First-principles data

Compound  Space group  Case  Theory  Result
NiCd4  Im-3m  -  r2SCAN  density 7.74 g/cm³; energy above competing phases 17 meV/atom; cohesive energy 1.80 eV/atom; states at Fermi level 0.31 per eV per atom
MgHgSn2P4  I-4  -  r²SCAN+rVV10  density 4.88 g/cm³; energy above competing phases 43 meV/atom; cohesive energy 3.16 eV/atom
Ac4TeS5  Cc  -  r²SCAN+rVV10  density 6.76 g/cm³; energy above competing phases 86 meV/atom; cohesive energy 5.71 eV/atom
NaAgF2  R-3m  -  r²SCAN+rVV10  density 5.38 g/cm³; energy above competing phases 10 meV/atom; cohesive energy 3.58 eV/atom
Ba6VMo5O24  P-1  no spin  r²SCAN+U  density 4.81 g/cm³
LaTaNi2Si2  P6_3/mmc  -  r2SCAN  density 8.09 g/cm³; energy above competing phases 6 meV/atom; cohesive energy 5.82 eV/atom; states at Fermi level 0.33 per eV per atom
La3Ni3Sb4  I-43d  -  r2SCAN  density 7.69 g/cm³; energy above competing phases 77 meV/atom; cohesive energy 4.50 eV/atom; states at Fermi level 0.95 per eV per atom
GaAl2As3  Cc  -  r2SCAN  density 4.22 g/cm³; energy above competing phases 3 meV/atom; cohesive energy 3.67 eV/atom
U2BiSe  R-3m  -  r2SCAN  density 10.68 g/cm³; energy above competing phases 28 meV/atom; cohesive energy 4.85 eV/atom; states at Fermi level 0.34 per eV per atom
Ti2MnAl  Pmma  -  r2SCAN  density 5.08 g/cm³; states at Fermi level 0.22 per eV per atom
YFe4B  P6/mmm  -  r2SCAN  density 6.81 g/cm³; energy above competing phases 22 meV/atom; cohesive energy 4.99 eV/atom; states at Fermi level 0.39 per eV per atom
Y2Te2S  R-3m  -  r2SCAN  density 4.88 g/cm³; energy above competing phases 145 meV/atom; cohesive energy 4.94 eV/atom
Ta3In  Pm-3n  -  r2SCAN  density 14.69 g/cm³; energy above competing phases 82 meV/atom; cohesive energy 6.49 eV/atom; states at Fermi level 1.60 per eV per atom
AuIn5Se8  P-42m  -  r²SCAN+rVV10  density 5.95 g/cm³; energy above competing phases 26 meV/atom; cohesive energy 3.34 eV/atom
KInTe2  I4/mcm  -  r²SCAN+rVV10  density 5.01 g/cm³; energy above competing phases -93 meV/atom; cohesive energy 3.03 eV/atom
Au2InAl2Sn  P-4m2  -  r2SCAN  density 8.98 g/cm³; energy above competing phases 29 meV/atom; cohesive energy 3.60 eV/atom; states at Fermi level 0.25 per eV per atom